First-principles data

Compound & Space group & Method & Energy of mixing from Ge and Sn in the Fd-3m structure [meV/atom] \\
\hline
SnGe & I-4m2 & rVV10 & 25.67 \\
Sn3Ge5 & P-43m & SevenNet-l3i5 (machine-learned potential) & 12.53 \\